Within r2SCAN+SOC, MoB (I4_1/amd, #141) is found to have a density of states within about 0.2 eV of the Fermi level of 0.321 states/eV per atom.

Within HSE06, La2Rh4NiPtB2 (I4/mmm, #139) is found to have a density of states within about 0.2 eV of the Fermi level of 0.094 states/eV per atom, a shear modulus (Hill average) of 64.39 GPa, a Young's modulus (Hill average) of 172.3 GPa, an elastic constant C11 of 282.6 GPa, an elastic constant C12 of 138.9 GPa and an elastic constant C13 of 112.5 GPa.

Within rMS-RPBEl, ordered GaAs0.4Sb0.6 (R3m, #160) is found to have a density of states within about 0.2 eV of the Fermi level of 0.028 states/eV per atom.

Ba2CoAuN (P4/mmm, #123) (pressure: 3 GPa) was studied in LDA, where its density of states within about 0.2 eV of the Fermi level equals 0.418 states/eV per atom.

Within HISS, HfPd6In (P4/mmm, #123) is found to have a density of states within about 0.2 eV of the Fermi level of 0.133 states/eV per atom.

Within HSE06, TaPd (P4/nmm, #129) (-3% isotropic strain within the (001) plane) is found to have a density of states within about 0.2 eV of the Fermi level of 0.345 states/eV per atom, an energy relative to the unstrained cell of 29.52 meV/atom and a mean in-plane stress, positive in tension of -9.305 GPa.

Within WC, fcc Pd (+0.8% isotropic strain within the (110) plane) is found to have a density of states within about 0.2 eV of the Fermi level of 2.299 states/eV per atom, a mean Fermi velocity of 2.870 10⁵ m/s, a Drude plasma energy (mean over directions) of 7.241 eV and a resistivity times mean free path, ρλ (mean over directions) of 4.202 10⁻¹⁶ Ω m². As measured, unstrained Pd (Fm-3m) has a plasma energy of 6.5 eV (crystalline, Drude fit).

Within mBEEF, TaAs2 (P4/nmm, #129) is found to have a density of states within about 0.2 eV of the Fermi level of 0.330 states/eV per atom.

Within mBEEF, Cu6SnSb (Fm-3m, #225) is found to have a density of states within about 0.2 eV of the Fermi level of 0.253 states/eV per atom.

Within r2SCAN, TaTiW6 (P4/mmm, #123) (remark: doubtful) is found to have a density of states within about 0.2 eV of the Fermi level of 0.564 states/eV per atom.

Within AM05, CaZn2In (P4/mmm, #123) (constrained to the CaAu2In lattice) is found to have a density of states within about 0.2 eV of the Fermi level of 0.524 states/eV per atom and a mean Fermi velocity of 7.764 10⁵ m/s.

Within PBEsol, ordered Ba0.5Sr0.5GaGe (P4mm, #99) is found to have a density of states within about 0.2 eV of the Fermi level of 0.414 states/eV per atom, a Drude plasma energy (mean over directions) of 4.834 eV, a Drude plasma energy (in the basal plane) of 5.841 eV, a Drude plasma energy (along c) of 1.370 eV, a resistivity times mean free path, ρλ (mean over directions) of 18.88 10⁻¹⁶ Ω m² and a resistivity times mean free path, ρλ (in the basal plane) of 13.41 10⁻¹⁶ Ω m².

ScPtCo4 (F-43m, #216) was studied in r2SCAN-L, where its density of states within about 0.2 eV of the Fermi level equals 1.146 states/eV per atom, its spin polarisation near the Fermi level equals -78.95 % and its largest spin moment on one atom equals 1.689 μB.

ordered W0.75Mo0.25 (Cmmm, #65) was studied in r2SCAN+rVV10, where its density of states within about 0.2 eV of the Fermi level equals 0.441 states/eV per atom and its mean Fermi velocity equals 7.789 10⁵ m/s.

Rh4ZnGe2 (P4/mmm, #123) was studied in HSE03+SOC, where its density of states within about 0.2 eV of the Fermi level equals 0.275 states/eV per atom.

LaCu2Zn2 (I4/mmm) was studied in r2SCAN, where its density of states within about 0.2 eV of the Fermi level equals 0.657 states/eV per atom.

Ti2VMoN2 (Imm2, #44) was studied in r2SCAN+rVV10, where its density of states within about 0.2 eV of the Fermi level equals 0.646 states/eV per atom.

Within PBEsol, Cu5Ni (P4/mmm, #123) is found to have a density of states within about 0.2 eV of the Fermi level of 0.478 states/eV per atom.

ordered Ge0.75Sn0.25 (C2/m, #12) was studied in r2SCAN, where its density of states within about 0.2 eV of the Fermi level equals 0.016 states/eV per atom.

Within r2SCAN, PdCo8 (I4/mmm, #139) (+3% isotropic strain within the (001) plane) is found to have a density of states within about 0.2 eV of the Fermi level of 0.759 states/eV per atom, a spin polarisation near the Fermi level of -63.40 %, a largest spin moment on one atom of 2.005 μB, an energy relative to the unstrained cell of 11.31 meV/atom and a mean in-plane stress, positive in tension of 4.917 GPa.

NaO3 (P2_1, #4) (+0.5% [001] uniaxial strain) was studied in r2SCAN, where its density of states within about 0.2 eV of the Fermi level equals 1.142 states/eV per atom, its energy relative to the unstrained cell equals -0.020 meV/atom and its uniaxial stress, positive in tension equals 0.095 GPa.

La2NiPd (P4/mmm) was studied in LDA, where its density of states within about 0.2 eV of the Fermi level equals 0.948 states/eV per atom.

Hf2TaCN (R3m, #160) (constrained to the Hf2ZrCN lattice) was studied in PBEsol, where its density of states within about 0.2 eV of the Fermi level equals 0.259 states/eV per atom, its Drude plasma energy (mean over directions) equals 2.997 eV, its Drude plasma energy (in the basal plane) equals 2.723 eV, its Drude plasma energy (along c) equals 3.480 eV, its resistivity times mean free path, ρλ (mean over directions) equals 24.89 10⁻¹⁶ Ω m² and its resistivity times mean free path, ρλ (in the basal plane) equals 29.87 10⁻¹⁶ Ω m².

Zn2PtAg (P4/mmm) was studied in HSE06, where its density of states within about 0.2 eV of the Fermi level equals 0.229 states/eV per atom.

CaLa2GeO (P4/mmm) was studied in r2SCAN, where its density of states within about 0.2 eV of the Fermi level equals 0.816 states/eV per atom, its Drude plasma energy (mean over directions) equals 4.053 eV, its Drude plasma energy (in the basal plane) equals 4.065 eV, its Drude plasma energy (along c) equals 4.028 eV, its resistivity times mean free path, ρλ (mean over directions) equals 13.23 10⁻¹⁶ Ω m² and its resistivity times mean free path, ρλ (in the basal plane) equals 13.04 10⁻¹⁶ Ω m².

Within r2SCAN+D3(BJ), CrB-type VB is found to have a density of states within about 0.2 eV of the Fermi level of 0.284 states/eV per atom and a mean Fermi velocity of 4.218 10⁵ m/s.

Within r2SCAN, Sc2NiGa3 (P3m1, #156) is found to have a density of states within about 0.2 eV of the Fermi level of 0.543 states/eV per atom.

Within HSE06, VP (Cmcm, #63) is found to have a density of states within about 0.2 eV of the Fermi level of 0.308 states/eV per atom and a mean Fermi velocity of 3.627 10⁵ m/s.

Within rMS-RPBEl, Ti2HfC3 (Immm, #71) is found to have a density of states within about 0.2 eV of the Fermi level of 0.138 states/eV per atom.

ordered Sn0.5Ge0.5N (I-42d, #122) (constrained to the ZnGeN2 lattice) was studied in PBEsol, where its density of states within about 0.2 eV of the Fermi level equals 0.273 states/eV per atom.

InScO2 (R-3m, #166) was studied in PBEsol, where its density of states within about 0.2 eV of the Fermi level equals 0.254 states/eV per atom and its mean Fermi velocity equals 3.996 10⁵ m/s.

Within r2SCAN+SOC, Sc4PAs3 (Cmmm) (-3% uniaxial strain along [010]) is found to have a density of states within about 0.2 eV of the Fermi level of 0.110 states/eV per atom, an energy relative to the unstrained cell of 12.75 meV/atom and a uniaxial stress, positive in tension of -7.112 GPa.